* Ga2CuNi4La (R-3m): r²SCAN absorption of a small sphere in water (400 to 700 nm) 21 μm²/μm³, absorption of a small sphere in water (700 to 1350 nm) 4.5 μm²/μm³